DFT results

YbZnSn in #186
functional: r²SCAN+rVV10
remark: doubtful
density of states within about 0.2 eV of the Fermi level: 1.675 states/eV per atom

V₄SiSe₈ (001) in #216, 10.0 Å film
functional: r²SCAN
density of states within about 0.2 eV of the Fermi level: 0.161 states/eV per atom
spin polarisation near the Fermi level: 77.78 %
largest spin moment on one atom: 2.045 μB

manganese disilicide, (001) slab, about 15 Å thick
functional: HSEsol
density of states within about 0.2 eV of the Fermi level: 0.218 states/eV per atom
spin polarisation near the Fermi level: -38.52 %
largest spin moment on one atom: 2.773 μB

Ge₃Se₄ (110) in #12, 3.6 Å film
functional: r²SCAN
remark: doubtful
density of states within about 0.2 eV of the Fermi level: 0.452 states/eV per atom

RuCoCu, (10-10) film, about 9 Å thick
functional: HISS
density of states within about 0.2 eV of the Fermi level: 0.342 states/eV per atom
spin polarisation near the Fermi level: -12.88 %
largest spin moment on one atom: 2.360 μB

Y₃Pt₂Ni (100) in #11, 10.9 Å film
functional: GGA-PBEsol
density of states within about 0.2 eV of the Fermi level: 0.725 states/eV per atom

Ca₃ZrPd₄ (110) in #123, 9.6 Å film
functional: r²SCAN
remark: doubtful
density of states within about 0.2 eV of the Fermi level: 0.529 states/eV per atom

Ti3Ni, (001) film, about 8 Å thick, with Fe for the outermost Ni
functional: HISS
density of states within about 0.2 eV of the Fermi level: 0.736 states/eV per atom

Cu₇In₆ (101̄1) in #166, 4.4 Å film
functional: HSE
density of states within about 0.2 eV of the Fermi level: 0.411 states/eV per atom

LiLaSn₂ (001) in #63, 11.3 Å film
functional: HSE03
density of states within about 0.2 eV of the Fermi level: 0.393 states/eV per atom

ScPdAu₄ (010) in #12, 4.3 Å film
functional: r²SCAN
density of states within about 0.2 eV of the Fermi level: 0.622 states/eV per atom

ScZrRuAg in P4mm, (110) surface, 4.5 Å film
functional: HSE
density of states within about 0.2 eV of the Fermi level: 0.524 states/eV per atom

TiPdIn, (101̄0) slab, about 8 Å thick
functional: TM
remark: doubtful: the average over energy may be far from the value at the Fermi level itself, and can even change the other way
density of states within about 0.2 eV of the Fermi level: 1.188 states/eV per atom

Ir₃Si in #140
functional: rVV10
density of states within about 0.2 eV of the Fermi level: 0.573 states/eV per atom

Ta3Cu2Al3 in P3m1, (11-20) surface, 6.5 Å film
functional: GGA-PBEsol
density of states within about 0.2 eV of the Fermi level: 0.652 states/eV per atom

Ba4Mg3Ag in P4/mmm, (110) surface, 5.9 Å film
functional: r²SCAN
density of states within about 0.2 eV of the Fermi level: 1.028 states/eV per atom